Calculated properties

Crystal; Space group; Functional; Effective mass of electrons [mₑ]
Sc4MoWO12; Amm2; GGA-PBEsol; 2.29